Simulation summary

r2SCAN+rVV10 gives Y5AlTe4 (I4/m) a shear modulus of 36 GPa and a Young's modulus of 91 GPa. r2SCAN predicts that RhLiS2 (P-3m1) has a shear modulus of 42 GPa and a Young's modulus of 107 GPa. r2SCAN gives CaFe2O4-type Ho2BaO4 a shear modulus of 67 GPa and a Young's modulus of 171 GPa. r2SCAN predicts that NaLa2OsO6 (P21/c) has a shear modulus of 55 GPa and a Young's modulus of 142 GPa.